Computed values

According to PBEsol ΔSCF on r²SCAN geometries, a Nb dopant on a Hf site paired with a Zr dopant on a Hf site (Nb(Hf)–Zr(Hf)) in monoclinic HfO2 (space group P2_1/c) (charge +1, atom: Nb with 7 O at 1.92 to 2.25 Å, part of the defect) (remark: such values missed their lab check, which had only other elements) has a Nb 3d core-level shift with respect to Nb_Hf in the +1 charge state of -0.01 eV.
According to LAK on r²SCAN geometries, hydrogen-doped Zn2SnO4 (P4122) with H substituting on 1.56% of O sites (7.7×10²⁰ cm⁻³) (dopants neutral and periodically repeated, neighbours 3 Zn and 1 Sn, cell held at the undoped r2SCAN lattice, Wyckoff site symmetry 1, SOC off) (remark: not checked against measurements) has a VBM shift upon doping, with host-core alignment of -0.017 eV, a spectral weight PKm(k) of the valence band edge state of 94 %, a H contribution to the valence band maximum of 0.0 %, a shift of the conduction band minimum on doping, referenced to the host atomic cores of 0.108 eV, a spectral weight retained by the conduction band edge of 97 % and a percentage contribution of hydrogen to the conduction band minimum (CBM) of 1.3 %.
According to HSE06 on r²SCAN geometries, a Zn atom (neighbours O at 1.91, 2.03 and 2.04 Å; H at 1.73 Å; nearest metal In at 3.13 Å; 1.58 Å from the defect) at an O vacancy holding one H (charge 0; as H on metal; the missing O was bonded to 1 In and 2 Zn; nearest metals Zn at 1.6 Å, In at 2.1 Å, In at 2.5 Å, Ga at 3.0 Å and Zn at 3.0 Å) in a-InGaZnO (In:Ga:Zn = 1:1:4) (remark: not checked against measurements; a learned potential made the glass; the isotropic part lacks core polarization; this form is never the stable one in HSE06) has a zinc-67 isotropic hyperfine constant of -7.6 MHz, a smallest-magnitude principal component of the zinc-67 hyperfine interaction of -5.5 MHz, an intermediate-magnitude principal value of the ⁶⁷Zn hyperfine tensor of -7.6 MHz and a principal value of A(⁶⁷Zn) with the largest magnitude of -9.9 MHz.
According to r2SCAN, H interstitial in amorphous In-Nb-O (In:Nb = 5:1) (averaged across sites) (remark: a learned potential made the glass; not checked against measurements; some of its traps are shallow in r2SCAN, and may ionise in a larger cell) has a relative energy of OH beside two trapped electrons with respect to the hydride (q = -1) of -0.55 eV.